DFT results

Ba2PtCuZn6 [R-3m] | HSE12s | density of states within about 0.2 eV of the Fermi level 0.484 states/eV per atom
InPS2Se2 [C2], (100) face, 5.9 Å film | GGA-PBEsol | ionization potential 5.59 eV
Mg2CdZn2Se5 [R3m], (11-20) face, 8.2 Å film | r2SCAN+D3(BJ)-ATM | calculated band gap 2.51 eV
MgGeAs2 [I-42d], P_Ge, 1 in 8 | HSE06 | calculated widest gap near the Fermi level 1.117 eV | calculated gap between filled and empty levels 0.000 eV
Zr6N2O [Pnnm], neutral O vacancy, 36-atom cell | r²SCAN | mean outward shift of the defect site's first shell of neighbours 0.052 Å | largest shift of a host atom 0.068 Å
ZrAuIn [P6_3/mmc], (11-20) face, 9.6 Å film | SevenNet-0 (machine-learned potential) | surface energy 0.79 J/m2
TiPt [P4/mmm], (110) face, 17.7 Å film | HSE06 | work function 4.31 eV
Ti5Al2C2N [R-3m], Nb_Ti (next to 3 C), 1 in 20 | SOGGA | density of states within about 0.4 eV of the Fermi level 0.385 states/eV per atom